{"formula": "hafnium nitride iodide", "sg": "R-3m", "case": "2D sheet, 1 layer", "xc": "PBE+D3(BJ)", "⟨d_NN⟩ [Å]": 2.443, "thickness between the outermost atoms [Å]": 6.930, "a [Å]": 3.676}
{"formula": "ordered Na₀.₅Li₀.₅C", "sg": "Imm2", "xc": "PET-MAD-S 1.6 (machine-learned potential)", "atomic volume [Å³ per atom]": 15}
{"formula": "ordered PbS₀.₈Te₀.₂", "sg": "I4/m", "xc": "GGA-PBEsol", "atomic volume [Å³ per atom]": 27}
{"formula": "TiPtSe₄", "sg": "P-3m1", "case": "tantalum-for-titanium substitution (Ta_Ti), 1 in 4", "xc": "PBE+D3(BJ)", "a [Å]": 3.628, "cell length c [Å]": 11.00, "average bond length at the dopant site (6 nearest neighbors) [Å]": 2.603, "ΔV/V (per-atom volumes) [%]": 1.066}